DFT results

Calculations on Mg2 O4 Si1 in Cmc2₁, No. 36 with r2SCAN yield a NN Si–O separation of 1.71 angstrom and a NN Mg–O separation of 2.00 angstrom. With r2SCAN, we obtain for fluorite-type LuH₂ a ΔHf of -0.76 eV/atom. Experimentally, it has a formation enthalpy of -49.5 kcal/mol (from dissociation pressures).